Calculated properties

At the r²SCAN+U shifted to the HSE06 gap level, Zn3Mn2Ta4O16 in P1 shows a refractive index at 589 nm for light polarized at 34° to b of 2.08, a n at 589 nm along the indicatrix axis 17° from the crystallographic c axis of 2.20 and a refractive index for 589 nm light polarised at an angle of 26° to the a-axis of 2.24.
At the r²SCAN shifted to the HSE06 gap level, Li4PN3 in Cc shows a n at 589 nm along the indicatrix axis 6° from the crystallographic c axis of 1.90, a refractive index for 589 nm light polarised parallel to the b-axis of 2.02 and a refractive index at 589 nm nearly normal to the bc plane of 2.06.
According to r²SCAN+U+rVV10 shifted to the HSE06 gap, NiPuCl6 in C2/m has a refractive index for 589 nm light polarised parallel to the b-axis of 1.93, a n at 589 nm along the indicatrix axis 39° from the crystallographic c axis of 2.07 and a refractive index for 589 nm light polarised at an angle of 22° to the a-axis of 2.15.
At the r²SCAN shifted to the HSE06 gap level, Mg4Sb2O9 in P-3c1 shows a refractive index at 589 nm (E ⊥ c) of 1.84 and a refractive index for 589 nm light polarised parallel to the c-axis of 1.82.